Simulation summary

When NbTa5C6 in P-3m1 is calculated with PET-OMat-S (machine-learned potential), the bulk modulus B is 313 GPa.

When Pt2CoAl3 in P4/mmm (-0.75% strain applied along the [110] axis) is calculated with r²SCAN, the average DOS within approximately ±0.2 eV of the Fermi level is 0.436 states/eV per atom, the strain energy per atom is 0.332 meV per atom and the longitudinal stress in uniaxial tension (+) or compression (−) is -1.264 GPa.

When B7AlN8 in P3m1 is calculated with PET-OMat-S (machine-learned potential), the average κL at 300 K is 221.7 W/m-K, the κph(300 K) perpendicular to the c axis is 289.2 W/m-K, the lattice contribution to the c-axis thermal conductivity at 300 K is 86.81 W/m-K and the isotropic average of the lattice thermal conductivity tensor at 300 K in the absence of isotopic disorder is 288.5 W/m-K.

We ran PET-OMAD-S (machine-learned potential) on LiMg2NTe in P4/mmm and found that its C44 is 55.49 GPa, its ν_VRH is 0.199, its polycrystalline longitudinal sound velocity is 5.826 km s⁻¹, its polycrystalline transverse sound velocity is 3.571 km s⁻¹ and its Debye temperature derived from elastic moduli is 468.3 K.

When HfTiOS in P63mc is calculated with MACE-MPA-0 (machine-learned potential) (remark: doubtful: it relaxed to a cell whose proportions differ from the given one's by over 8%), the C44 is 66.70 GPa, the ν_VRH is 0.321, the polycrystalline longitudinal sound velocity is 5.152 km s⁻¹, the polycrystalline transverse sound velocity is 2.647 km s⁻¹ and the Debye temperature derived from elastic moduli is 371.1 K.

We ran HISS on PbMgC2O6 in R-3 and found that its theoretical smallest direct gap is 6.590 eV, its directional harmonic mean hole mass ⟨1/mh*⟩⁻¹ is 2.083 mₑ, its Hill shear modulus is 39.14 GPa, its VRH Young's modulus is 102.8 GPa, its C11 is 198.4 GPa and its C12 is 72.93 GPa.

We ran r²SCAN on BaSrCa2O4 in P4/mmm (remark: doubtful) and found that its directional harmonic mean hole mass ⟨1/mh*⟩⁻¹ is 0.821 mₑ.

We ran PET-OMAD-S (machine-learned potential) on LaScZn2 in Fm-3m and found that its ΔEf is -0.29 eV/atom.